With TASK, we obtain for β-WB (Cmcm) (remark: not checked against measurements) a ballistic conductance per area (across the (111) plane) of 1.04 ×10¹⁵ S/m² and a ballistic conductance per area (mean over all planes) of 1.03 ×10¹⁵ S/m².
Calculations on hexagonal Ir3LuB2 (P6/mmm) (r2SCAN-relaxed structure) with HSE yield a ballistic conductance per area (across the (0001) plane) of 0.509 ×10¹⁵ S/m², a ballistic conductance per area (across the (10-10) plane) of 0.316 ×10¹⁵ S/m², a ballistic conductance per area (across the (11-20) plane) of 0.316 ×10¹⁵ S/m² and a ballistic conductance per area (across the (10-11) plane) of 0.473 ×10¹⁵ S/m².
With r²SCAN, we obtain for Y3Pt2Ga9 (Immm) (r2SCAN structure, axes a < b < c) a ballistic conductance per area (across the (111) plane) of 0.413 ×10¹⁵ S/m².
Calculations on L12 InMg3 (Pm-3m) with r²SCAN (remark: not checked against measurements) yield a ballistic conductance per area (across the (001) plane) of 0.764 ×10¹⁵ S/m², a ballistic conductance per area (across the (110) plane) of 0.783 ×10¹⁵ S/m², a ballistic conductance per area (across the (111) plane) of 0.776 ×10¹⁵ S/m² and a ballistic conductance per area (mean over all planes) of 0.777 ×10¹⁵ S/m².
With LAK, we obtain for orthorhombic Rh2Ta (Pnma) (r2SCAN-optimized geometry with lattice parameters b < a < c) a ballistic conductance per area (across the (111) plane) of 0.292 ×10¹⁵ S/m².
With r2SCAN + SOC, we obtain for orthorhombic NiLuC2 (Amm2) (remark: not checked against measurements; the lattice has imaginary phonons at 295 K in one or more functionals) a ballistic conductance per area (across the (001) plane) of 0.172 ×10¹⁵ S/m², a ballistic conductance per area (across the (100) plane) of 0.584 ×10¹⁵ S/m², a ballistic conductance per area (across the (010) plane) of 0.265 ×10¹⁵ S/m², a ballistic conductance per area (across the (110) plane) of 0.469 ×10¹⁵ S/m², a ballistic conductance per area (across the (101) plane) of 0.510 ×10¹⁵ S/m² and a ballistic conductance per area (across the (011) plane) of 0.236 ×10¹⁵ S/m².
Calculations on orthorhombic Ga2Ir (Cmcm) (r²SCAN geometry, a < c < b setting) with r2SCAN + SOC yield a ballistic conductance per area (across the (001) plane) of 0.188 ×10¹⁵ S/m², a ballistic conductance per area (across the (100) plane) of 0.581 ×10¹⁵ S/m², a ballistic conductance per area (across the (010) plane) of 0.175 ×10¹⁵ S/m², a ballistic conductance per area (across the (110) plane) of 0.559 ×10¹⁵ S/m², a ballistic conductance per area (across the (101) plane) of 0.552 ×10¹⁵ S/m² and a ballistic conductance per area (across the (011) plane) of 0.175 ×10¹⁵ S/m².
With LAK, we obtain for A15 OsNb3 (Pm-3n) (r2SCAN-relaxed structure) a ballistic conductance per area (across the (001) plane) of 0.639 ×10¹⁵ S/m², a ballistic conductance per area (across the (110) plane) of 0.689 ×10¹⁵ S/m² and a ballistic conductance per area (across the (111) plane) of 0.720 ×10¹⁵ S/m².